Relaxed structures from a DFT study of the etch step SF4(g) → F (on 1 Cu) + SF3 (on 1 O), with the surface's Cu-Cu, Cu-Cu, Cu-Cu, Cu-Cu and Cu-Cu formed, and Cu-Cu, Cu-Cu, Cu-Cu, Cu-Cu and Cu-Cu parted (SF4 breaking its S-F bond) on bare Cu2O(111)

They can include metastable forms, forms that only their symmetry keeps from distorting, and reference structures, such as a clean host or a free molecule. Many lattices were held, and may come from another functional. Learned potentials proposed many of the starting structures, and made any amorphous part.

A slab (64 Cu, 4 F, 32 O and 1 S atoms), relaxed in r2SCAN+rVV10 with the first 48 atoms held:
101
Lattice="11.9648 0 0 -5.9824 10.3618 0 0 0 25" pbc="T T F"
O 3.5 1.739 6
O 9.482 1.739 6
O 0.509 6.92 6
O 6.491 6.92 6
Cu -1.04 2.603 6.627
Cu 4.942 2.603 6.627
Cu -4.031 7.784 6.627
Cu 1.951 7.784 6.627
Cu 3.378 0.077 6.687
Cu 9.361 0.077 6.687
Cu 2.124 2.662 6.716
Cu 8.107 2.662 6.716
Cu 0.387 5.258 6.687
Cu 6.369 5.258 6.687
Cu -0.867 7.843 6.716
Cu 5.116 7.843 6.716
O 0.505 3.472 7.111
O 6.487 3.472 7.111
O -2.486 8.653 7.111
O 3.496 8.653 7.111
Cu -2.011 4.684 7.224
Cu 3.971 4.684 7.224
Cu -5.002 9.865 7.224
Cu 0.98 9.865 7.224
O -0.15 0.395 8.472
O 5.833 0.395 8.472
O -3.141 5.576 8.472
O 2.841 5.576 8.472
Cu 0.05 3.676 8.914
Cu 6.032 3.676 8.914
Cu -2.941 8.857 8.914
Cu 3.041 8.857 8.914
Cu 1.334 1.229 9.211
Cu 4.325 1.218 9.158
Cu 7.316 1.229 9.211
Cu 10.307 1.218 9.158
Cu -1.658 6.41 9.211
Cu 1.334 6.399 9.158
Cu 4.325 6.41 9.211
Cu 7.316 6.399 9.158
Cu 2.772 3.872 9.252
Cu 8.754 3.872 9.252
Cu -0.219 9.053 9.252
Cu 5.763 9.053 9.252
O 2.842 2.11 9.836
O 8.824 2.11 9.836
O -0.149 7.291 9.836
O 5.833 7.291 9.836
O -0.252 3.747 10.746
O 5.761 3.817 10.739
O -3.269 9.036 10.737
O 2.726 8.957 10.734
Cu -1.727 4.71 11.314
Cu 1.28 4.653 11.286
Cu 1.24 9.925 11.284
Cu 7.245 4.743 11.366
Cu 2.774 7.233 11.422
Cu -1.778 9.904 11.405
Cu -0.272 2.034 11.461
Cu 5.754 2.105 11.453
Cu 4.269 4.653 11.463
Cu -3.219 7.324 11.455
Cu 4.234 9.762 11.456
Cu -4.761 9.866 11.475
Cu 8.749 1.798 11.669
Cu 2.753 2.115 11.664
Cu -0.313 7.027 11.668
Cu 5.772 7.17 11.663
O 5.712 0.368 12.074
O 2.747 5.505 12.08
O -3.202 5.581 12.05
O 11.661 0.319 12.172
Cu 8.883 4.232 13.379
Cu 0.046 9.385 13.365
O 8.633 1.301 13.475
O 2.709 2.113 13.507
O -0.521 6.568 13.48
O 5.808 7.065 13.496
Cu 2.779 0.263 13.63
Cu -4.611 8.077 13.641
Cu 1.936 4.895 13.687
Cu 7.265 2.49 13.834
Cu 4.343 2.936 13.758
Cu 5.928 5.242 13.761
Cu 4.111 7.707 13.834
Cu -1.81 7.817 13.868
Cu 2.488 9.87 13.911
Cu 0.016 0.014 13.961
Cu -0.529 4.808 14.047
Cu 1.061 7.356 14.013
Cu 10.084 2.274 14.069
Cu 1.056 2.675 14.079
O 5.924 3.549 14.376
O -3.147 8.94 14.434
O 2.535 8.192 14.582
O -0.515 3.172 14.813
F -5.619 9.987 15.715
S -3.6 9.453 16.359
F -4.245 8.029 16.452
F -2.154 8.938 16.788
F -4.009 9.742 17.889

A slab (64 Cu, 4 F, 32 O and 1 S atoms), relaxed in r2SCAN+rVV10 with the first 48 atoms held:
101
Lattice="11.9648 0 0 -5.9824 10.3618 0 0 0 25" pbc="T T F"
O 3.5 1.739 6
O 9.482 1.739 6
O 0.509 6.92 6
O 6.491 6.92 6
Cu -1.04 2.603 6.627
Cu 4.942 2.603 6.627
Cu -4.031 7.784 6.627
Cu 1.951 7.784 6.627
Cu 3.378 0.077 6.687
Cu 9.361 0.077 6.687
Cu 2.124 2.662 6.716
Cu 8.107 2.662 6.716
Cu 0.387 5.258 6.687
Cu 6.369 5.258 6.687
Cu -0.867 7.843 6.716
Cu 5.116 7.843 6.716
O 0.505 3.472 7.111
O 6.487 3.472 7.111
O -2.486 8.653 7.111
O 3.496 8.653 7.111
Cu -2.011 4.684 7.224
Cu 3.971 4.684 7.224
Cu -5.002 9.865 7.224
Cu 0.98 9.865 7.224
O -0.15 0.395 8.472
O 5.833 0.395 8.472
O -3.141 5.576 8.472
O 2.841 5.576 8.472
Cu 0.05 3.676 8.914
Cu 6.032 3.676 8.914
Cu -2.941 8.857 8.914
Cu 3.041 8.857 8.914
Cu 1.334 1.229 9.211
Cu 4.325 1.218 9.158
Cu 7.316 1.229 9.211
Cu 10.307 1.218 9.158
Cu -1.658 6.41 9.211
Cu 1.334 6.399 9.158
Cu 4.325 6.41 9.211
Cu 7.316 6.399 9.158
Cu 2.772 3.872 9.252
Cu 8.754 3.872 9.252
Cu -0.219 9.053 9.252
Cu 5.763 9.053 9.252
O 2.842 2.11 9.836
O 8.824 2.11 9.836
O -0.149 7.291 9.836
O 5.833 7.291 9.836
O 5.708 3.877 10.737
O -3.261 8.953 10.741
O 2.679 9.089 10.727
O -0.185 3.709 10.751
Cu 1.264 4.727 11.311
Cu 7.295 4.68 11.3
Cu -1.754 9.915 11.268
Cu 4.222 4.78 11.38
Cu -3.177 7.219 11.387
Cu 2.685 7.382 11.442
Cu 1.207 9.974 11.411
Cu -0.205 2.001 11.474
Cu 5.689 2.172 11.463
Cu -1.662 4.565 11.456
Cu -4.755 9.77 11.468
Cu 4.196 9.869 11.469
Cu 2.788 1.836 11.666
Cu 8.695 2.191 11.66
Cu -0.219 7.053 11.669
Cu 5.64 7.231 11.663
O -3.138 5.49 12.041
O 2.723 5.647 12.047
O 5.685 0.437 12.087
O 11.72 0.281 12.175
O 2.818 1.428 13.486
O 8.545 2.272 13.492
Cu 2.509 4.415 13.474
O -0.229 6.739 13.505
O 5.39 7.186 13.493
Cu -0.729 9.619 13.498
Cu 8.486 0.424 13.638
Cu 7.781 5.454 13.623
Cu 3.865 8.228 13.644
Cu 10.285 2.789 13.838
Cu 4.134 2.65 13.919
Cu 6.955 3.118 13.884
Cu -0.014 4.943 13.897
Cu 5.385 5.397 13.949
Cu 7.078 7.792 13.934
Cu 1.074 7.968 13.906
Cu -3.172 10.001 13.937
Cu 11.29 0.081 13.957
Cu 1.327 2.39 13.982
Cu -1.809 7.562 13.994
O 2.412 9.103 14.446
O -0.104 3.278 14.579
O 5.408 3.719 14.601
O -3.309 8.332 14.614
F 4.922 10.09 15.713
S 2.898 9.628 16.36
F 3.496 8.183 16.471
F 1.439 9.166 16.808
F 3.33 9.928 17.881

A slab (64 Cu, 4 F, 32 O and 1 S atoms), relaxed in r2SCAN+rVV10 with the first 48 atoms held:
101
Lattice="11.9648 0 0 -5.9824 10.3618 0 0 0 25" pbc="T T F"
O 3.5 1.739 6
O 9.482 1.739 6
O 0.509 6.92 6
O 6.491 6.92 6
Cu -1.04 2.603 6.627
Cu 4.942 2.603 6.627
Cu -4.031 7.784 6.627
Cu 1.951 7.784 6.627
Cu 3.378 0.077 6.687
Cu 9.361 0.077 6.687
Cu 2.124 2.662 6.716
Cu 8.107 2.662 6.716
Cu 0.387 5.258 6.687
Cu 6.369 5.258 6.687
Cu -0.867 7.843 6.716
Cu 5.116 7.843 6.716
O 0.505 3.472 7.111
O 6.487 3.472 7.111
O -2.486 8.653 7.111
O 3.496 8.653 7.111
Cu -2.011 4.684 7.224
Cu 3.971 4.684 7.224
Cu -5.002 9.865 7.224
Cu 0.98 9.865 7.224
O -0.15 0.395 8.472
O 5.833 0.395 8.472
O -3.141 5.576 8.472
O 2.841 5.576 8.472
Cu 0.05 3.676 8.914
Cu 6.032 3.676 8.914
Cu -2.941 8.857 8.914
Cu 3.041 8.857 8.914
Cu 1.334 1.229 9.211
Cu 4.325 1.218 9.158
Cu 7.316 1.229 9.211
Cu 10.307 1.218 9.158
Cu -1.658 6.41 9.211
Cu 1.334 6.399 9.158
Cu 4.325 6.41 9.211
Cu 7.316 6.399 9.158
Cu 2.772 3.872 9.252
Cu 8.754 3.872 9.252
Cu -0.219 9.053 9.252
Cu 5.763 9.053 9.252
O 2.842 2.11 9.836
O 8.824 2.11 9.836
O -0.149 7.291 9.836
O 5.833 7.291 9.836
O -0.222 3.808 10.747
O 5.651 3.882 10.727
O -3.231 8.926 10.749
O 2.684 9.149 10.717
Cu 7.242 4.677 11.278
Cu 1.262 4.78 11.315
Cu 4.287 9.886 11.304
Cu -0.18 2.069 11.385
Cu 5.636 2.177 11.443
Cu 4.193 4.808 11.39
Cu -3.172 7.197 11.417
Cu 2.672 7.45 11.45
Cu -1.782 9.845 11.445
Cu 1.183 9.971 11.43
Cu -1.719 4.63 11.459
Cu -4.689 9.808 11.455
Cu 2.673 1.973 11.657
Cu 8.536 2.243 11.66
Cu -0.21 7.212 11.669
Cu 5.558 7.376 11.662
O -0.185 0.344 12.062
O 5.644 0.446 12.097
O 8.74 5.476 12.089
O 2.722 5.711 12.051
Cu 10.581 0.738 13.473
O 2.508 1.86 13.492
O 8.182 2.521 13.474
Cu 7.503 5.738 13.498
O -0.235 7.117 13.509
O 5.238 7.563 13.489
Cu 2.189 4.873 13.66
Cu 2.586 0.036 13.838
Cu -1.854 7.966 13.778
Cu 6.965 8.098 13.848
Cu 5.513 0.264 13.918
Cu 0.957 2.791 13.908
Cu 9.908 3.062 13.866
Cu 6.626 3.403 13.931
Cu -0.264 5.309 13.876
Cu 1.104 8.338 13.855
Cu 3.806 8.66 13.891
Cu 8.252 0.753 13.991
Cu 3.845 3.049 13.975
Cu 5.172 5.79 14.006
O -3.393 8.689 14.396
O -0.494 3.645 14.54
O 2.339 9.433 14.596
O 5.125 4.111 14.657
F 5.251 0.319 15.761
S 3.443 1.031 16.1
F 1.973 1.565 16.488
F -2.745 10.077 16.914
F 4.098 1.793 17.328

A slab (64 Cu, 4 F, 32 O and 1 S atoms), relaxed in r2SCAN+rVV10 with the first 48 atoms held:
101
Lattice="11.9648 0 0 -5.9824 10.3618 0 0 0 25" pbc="T T F"
O 3.5 1.739 6
O 9.482 1.739 6
O 0.509 6.92 6
O 6.491 6.92 6
Cu -1.04 2.603 6.627
Cu 4.942 2.603 6.627
Cu -4.031 7.784 6.627
Cu 1.951 7.784 6.627
Cu 3.378 0.077 6.687
Cu 9.361 0.077 6.687
Cu 2.124 2.662 6.716
Cu 8.107 2.662 6.716
Cu 0.387 5.258 6.687
Cu 6.369 5.258 6.687
Cu -0.867 7.843 6.716
Cu 5.116 7.843 6.716
O 0.505 3.472 7.111
O 6.487 3.472 7.111
O -2.486 8.653 7.111
O 3.496 8.653 7.111
Cu -2.011 4.684 7.224
Cu 3.971 4.684 7.224
Cu -5.002 9.865 7.224
Cu 0.98 9.865 7.224
O -0.15 0.395 8.472
O 5.833 0.395 8.472
O -3.141 5.576 8.472
O 2.841 5.576 8.472
Cu 0.05 3.676 8.914
Cu 6.032 3.676 8.914
Cu -2.941 8.857 8.914
Cu 3.041 8.857 8.914
Cu 1.334 1.229 9.211
Cu 4.325 1.218 9.158
Cu 7.316 1.229 9.211
Cu 10.307 1.218 9.158
Cu -1.658 6.41 9.211
Cu 1.334 6.399 9.158
Cu 4.325 6.41 9.211
Cu 7.316 6.399 9.158
Cu 2.772 3.872 9.252
Cu 8.754 3.872 9.252
Cu -0.219 9.053 9.252
Cu 5.763 9.053 9.252
O 2.842 2.11 9.836
O 8.824 2.11 9.836
O -0.149 7.291 9.836
O 5.833 7.291 9.836
O 5.731 3.904 10.735
O 2.645 9.073 10.716
O -0.158 3.716 10.758
O -3.241 8.93 10.75
Cu 1.303 4.71 11.33
Cu 7.32 4.68 11.317
Cu -1.766 9.916 11.303
Cu 4.243 4.787 11.388
Cu -3.154 7.194 11.395
Cu 2.691 7.372 11.449
Cu -4.74 9.76 11.445
Cu 4.173 9.852 11.419
Cu 1.193 10.001 11.399
Cu -0.203 2.002 11.451
Cu 5.701 2.201 11.456
Cu -1.642 4.557 11.452
Cu 2.794 1.839 11.659
Cu 8.692 2.124 11.667
Cu -0.194 7.031 11.665
Cu 5.644 7.263 11.667
O 11.705 0.264 12.086
O 5.659 0.472 12.074
O -3.109 5.471 12.064
O 2.748 5.639 12.066
O 2.83 1.48 13.483
O 8.562 2.189 13.504
Cu 2.516 4.486 13.546
O -0.19 6.687 13.497
O 5.443 7.252 13.508
Cu -0.567 9.576 13.462
Cu 7.818 5.458 13.643
Cu 8.511 0.364 13.799
Cu 3.915 8.246 13.8
Cu 11.483 0.107 13.907
Cu 4.168 2.707 13.857
Cu 10.287 2.725 13.871
Cu 6.995 3.102 13.863
Cu -0.004 4.906 13.935
Cu 5.431 5.456 13.943
Cu 7.145 7.822 13.927
Cu 1.136 7.917 13.863
Cu -3.066 10.022 13.877
Cu 1.325 2.428 14.01
Cu -1.748 7.553 13.984
O 2.417 9.039 14.421
O 5.452 3.761 14.544
O -0.129 3.254 14.645
O -3.233 8.372 14.596
F 5.788 10.343 15.756
S 1.58 0.746 16.126
F 2.998 1.368 16.565
F 0.814 1.67 17.13
F -4.252 9.92 17.143
